DFT results

Crystal  Symmetry  Case  Functional  Remark  Surface energy [J/m²]
GeI3  No. 148  (11-20) surface plane  r²SCAN+rVV10  -  0.13
spinel MnO4Rh2  -  (111) surface plane  r²SCAN+U  may be polar  1.64
N6WZr3  No. 36  (110) surface plane  r2SCAN  -  0.96
O8SnZr3  No. 1  (-111) surface plane  r2SCAN  -  1.29
chalcopyrite cadmium germanium arsenide  -  (211) surface plane  r²SCAN+rVV10  -  0.78
NaLa(CO3)2  Pmc21  (112) surface  r²SCAN+rVV10  -  0.81
CaPt4Si2  No. 136  (221) surface plane  r2SCAN  -  1.39
CoLaSb2  No. 129  (001) surface plane  r2SCAN  -  0.87
NiP2Th2  No. 194  (10-13) surface plane, non-spin-polarized  r2SCAN  -  1.46
stibnite Sb2S3  Pnma  (301) surface  r²SCAN+rVV10  -  0.28
NaO3PbRb  No. 11  (100) surface plane  r²SCAN+rVV10  -  0.56
CoFe14Si  No. 65  (001) surface plane  r2SCAN  -  2.38
Ag2S4SiSr  No. 23  (100) surface plane  r²SCAN+rVV10  -  0.50
CaSiSr  No. 62  (102) surface plane  r2SCAN  -  0.79
Cr2MoV8  No. 12  (11-1) surface plane  r2SCAN  -  2.81
Cu2GaSc3  No. 164  (01-13) surface plane  r2SCAN  -  1.45